First-principles data

Calculations on W2NiCoP4 [P-3m1, #164] with LDA (VWN) yield a calculated band gap Eg of 0.00 eV. With PBEsol+SOC, we obtain for Sn2Si2Ge [R3m] (-2.4% uniaxial strain along [0001]) a calculated band gap Eg of 0.00 eV.